First-principles data

Task: estimate the a collision-limit estimate on ωB97M(2)//PBE0-D3(BJ) result for the gas-phase reaction W(CO)5(PMe3) → W(CO)4(PMe3) + CO (remark: not checked against measurements).
Answer: log10 of an upper bound on the high-pressure rate constant in s⁻¹ (200 °C) -3.9, log10 of an upper bound on the high-pressure rate constant in s⁻¹ (300 °C) -0.1 and log10 of an upper bound on the high-pressure rate constant in s⁻¹ (400 °C) 2.6

Task: estimate the a collision-limit estimate on CCSD(T)//PBE0-D3(BJ) result for the gas-phase reaction GaCl2(OSiH3) → GaCl(OSiH3) + Cl (remark: not checked against measurements).
Answer: log10 of an upper bound on the high-pressure rate constant in s⁻¹ (200 °C) -28.3, log10 of an upper bound on the high-pressure rate constant in s⁻¹ (300 °C) -20.4 and log10 of an upper bound on the high-pressure rate constant in s⁻¹ (400 °C) -14.9

Q: What does a collision-limit estimate on ωB97M(2)//PBE0-D3(BJ) give for the gas-phase reaction GeF4(PMe3) → GeF4 + PMe3 (remark: not checked against measurements)?
A: The log10 of an upper bound on the high-pressure rate constant in s⁻¹ (200 °C) is 9.8, the log10 of an upper bound on the high-pressure rate constant in s⁻¹ (300 °C) is 11.2 and the log10 of an upper bound on the high-pressure rate constant in s⁻¹ (400 °C) is 12.2.

Q: What does a collision-limit estimate on r²SCAN-D4//PBE0-D3(BJ) give for the gas-phase reaction IrCp(CO)(thf) → IrCp(CO) + THF (thf: tetrahydrofuran) (remark: not checked against measurements; a ground state's spin is unsure)?
A: The log10 of an upper bound on the high-pressure rate constant in s⁻¹ (200 °C) is 9.0, the log10 of an upper bound on the high-pressure rate constant in s⁻¹ (300 °C) is 10.9 and the log10 of an upper bound on the high-pressure rate constant in s⁻¹ (400 °C) is 12.1.

Q: What does a collision-limit estimate on ωB97M-V//PBE0-D3(BJ) give for the gas-phase reaction SiF3(OiPr) → SiF3 + OiPr (remark: not checked against measurements)?
A: The log10 of an upper bound on the high-pressure rate constant in s⁻¹ (200 °C) is -39.7, the log10 of an upper bound on the high-pressure rate constant in s⁻¹ (300 °C) is -29.4 and the log10 of an upper bound on the high-pressure rate constant in s⁻¹ (400 °C) is -22.2.

Task: estimate the a collision-limit estimate on ωB97M(2)//PBE0-D3(BJ) result for the gas-phase reaction SbH2I → SbH2 + I (remark: not checked against measurements).
Answer: log10 of an upper bound on the high-pressure rate constant in s⁻¹ (200 °C) -7.2, log10 of an upper bound on the high-pressure rate constant in s⁻¹ (300 °C) -3.2 and log10 of an upper bound on the high-pressure rate constant in s⁻¹ (400 °C) -0.4

Task: estimate the a collision-limit estimate on r²SCAN-D4//PBE0-D3(BJ) result for the gas-phase reaction [GaMe2(vinyl)]2 → 2 GaMe2(vinyl) (remark: not checked against measurements).
Answer: log10 of an upper bound on the high-pressure rate constant in s⁻¹ (200 °C) 11.8

Q: What does a collision-limit estimate on r²SCAN-D4//PBE0-D3(BJ) give for the gas-phase reaction Cu(NMe2) → Cu + NMe2 (remark: not checked against measurements)?
A: The log10 of an upper bound on the high-pressure rate constant in s⁻¹ (200 °C) is -4.3, the log10 of an upper bound on the high-pressure rate constant in s⁻¹ (300 °C) is -0.7 and the log10 of an upper bound on the high-pressure rate constant in s⁻¹ (400 °C) is 1.8.

Q: What does a collision-limit estimate on PBE0-D3(BJ) give for the gas-phase reaction [Al(SiMe3)3]2 → 2 Al(SiMe3)3 (remark: not checked against measurements)?
A: The log10 of an upper bound on the high-pressure rate constant in s⁻¹ (200 °C) is 8.6 and the log10 of an upper bound on the high-pressure rate constant in s⁻¹ (300 °C) is 11.3.

Q: What does a collision-limit estimate on ωB97M(2)//PBE0-D3(BJ) give for the gas-phase reaction BaI2 → BaI + I (remark: not checked against measurements)?
A: The log10 of an upper bound on the high-pressure rate constant in s⁻¹ (200 °C) is -23.9, the log10 of an upper bound on the high-pressure rate constant in s⁻¹ (300 °C) is -17.1 and the log10 of an upper bound on the high-pressure rate constant in s⁻¹ (400 °C) is -12.2.

Task: estimate the a collision-limit estimate on ωB97M(2)//PBE0-D3(BJ) result for the gas-phase reaction GeCl2(OH2) → GeCl2 + H2O (remark: not checked against measurements).
Answer: log10 of an upper bound on the high-pressure rate constant in s⁻¹ (200 °C) 11.1, log10 of an upper bound on the high-pressure rate constant in s⁻¹ (300 °C) 12.1 and log10 of an upper bound on the high-pressure rate constant in s⁻¹ (400 °C) 12.7

Q: What does a collision-limit estimate on CCSD(T)//PBE0-D3(BJ) give for the gas-phase reaction SiCl3(SH) → SiCl3 + SH (remark: not checked against measurements)?
A: The log10 of an upper bound on the high-pressure rate constant in s⁻¹ (200 °C) is -23.2, the log10 of an upper bound on the high-pressure rate constant in s⁻¹ (300 °C) is -16.1 and the log10 of an upper bound on the high-pressure rate constant in s⁻¹ (400 °C) is -11.1.